Calculated properties

GGA-PBE run on (112̄0)-oriented wurtzite zinc telluride surface, 4.4 Å film finished: surface energy = 0.17 J/m2 [measured: ZnTe (F-43m): surface energy = 0.56 J/m² ((110) face, fracture energy, fracture experiments)]
GGA-PBEsol run on Li2GeO3 (space group Cmc21), (110) surface, 14.3 Å film finished: surface energy = 0.92 J/m2